Computed values

Task: estimate the ωB97M-V//r²SCAN+rVV10 result for phenol adsorbed on Si0.5Ge0.5(100)-(2×1), with one H on each dimer atom (molecular adsorbate, areal density 0.82 nm⁻²) (remark: not checked against measurements; one random arrangement of the alloy).
Answer: Ead (negative values indicate attraction to the surface) -0.43 eV

Task: estimate the HSE06-D3//r²SCAN+rVV10 result for atomic O adsorbed on fluorinated α-Al2O3(0001), with 15.3 bridging F per nm² (surface coverage 0.73 /nm²) (remark: not checked against measurements; at best metastable, as a reacted form is lower in r2SCAN+rVV10).
Answer: Ead (negative values indicate attraction to the surface) -0.07 eV and Ead referenced to 0.5 O2 2.65 eV

Q: What does r²SCAN+rVV10//rev-vdW-DF2 give for N2H4 adsorbed on Mo(110) precovered with 10.7 F per nm² (1.12 nm² cell) (remark: the same calculation in rev-vdW-DF2 missed its lab check on clean surfaces; the layer has a lower arrangement that the search missed)?
A: The adsorption energy, with more negative values meaning stronger binding is -2.16 eV and the weakening of adsorption relative to the clean surface (positive if weaker) is -0.28 eV.

Q: What does RPA@PBEsol//r²SCAN+rVV10 give for NH3-adsorbed hydroxylated m-HfO2 (001) surface, 7.6 bridging OH groups/nm² (molecular adsorbate, areal density 0.95 nm⁻²) (remark: not checked against measurements)?
A: The Ead (negative values indicate attraction to the surface) is -1.06 eV.

Q: What does vdW-DF2 give for atomic H adsorbed on bare TiC(100) (coverage 0.82 per nm²) (remark: the same calculation in r2SCAN+rVV10 missed its lab check)?
A: The Ead (negative values indicate attraction to the surface) is -2.73 eV and the Ead referenced to 0.5 H2 is -0.29 eV.

Q: What does optB88-vdW//rev-vdW-DF2 give for CH3CH2CHCH2 on Rh(111) (remark: the same calculation in rev-vdW-DF2 missed its lab check)?
A: The adsorption energy, with more negative values meaning stronger binding is -1.29 eV and the E_f (vs. CH4(g), H2(g)) is 2.15 eV.

Q: What does rev-vdW-DF2//r²SCAN+rVV10 give for acetone adsorbed on bare Ge(100), with buckled dimers (p(2×2)) (molecular adsorbate, areal density 0.78 nm⁻²) (remark: the same calculation in r2SCAN+rVV10 missed its lab check)?
A: The Ead (negative values indicate attraction to the surface) is -0.74 eV.

Q: What does rev-vdW-DF2//r²SCAN+rVV10 give for Ti(OMe)4 adsorbed on hydroxylated monoclinic ZrO2(-111), with 4.5 bridging OH per nm² (molecular adsorbate, areal density 0.75 nm⁻²) (remark: not checked against measurements; counts from the monomer, though the vapour can be largely dimers; a bond of the surface opens)?
A: The Ead (negative values indicate attraction to the surface) is -3.01 eV.

Q: What does rev-vdW-DF2 give for atomic H adsorbed on bare WC(0001), ending in W (surface coverage 1.14 /nm²) (remark: the same calculation in r2SCAN+rVV10 missed its lab check)?
A: The Ead (negative values indicate attraction to the surface) is -3.46 eV and the Ead referenced to 0.5 H2 is -1.03 eV.

Q: What does RPBE-D3//r²SCAN+rVV10 give for MeCHO adsorbed on amorphous Si2N2O with 1.7 NH2, 3.4 OH and 3.4 NH per nm² (molecular adsorbate, areal density 0.85 nm⁻²) (remark: not checked against measurements; one small patch, and a learned potential made the glass; the surface is metastable, as it has a lower form; at best metastable, as a reacted form is lower in r2SCAN+rVV10)?
A: The Ead (negative values indicate attraction to the surface) is -0.88 eV.

Q: What does r²SCAN+rVV10 give for BF3 on the rutile TiO2 (110) surface, bare (molecular adsorbate, areal density 0.87 nm⁻²) (remark: not checked against measurements; depends on the slab's thickness; at best metastable, as a reacted form is lower in r2SCAN+rVV10)?
A: The Ead (negative values indicate attraction to the surface) is -1.15 eV.

Task: estimate the rev-vdW-DF2 result for tricarbonyl(2,3-dimethylbutadiene)ruthenium adsorbed on bare Ru(0001) (coverage 0.99 per nm², intact) (remark: the same calculation in r2SCAN+rVV10 missed its lab check; at best metastable, as a reacted form is lower in r2SCAN+rVV10).
Answer: Ead (negative values indicate attraction to the surface) -3.60 eV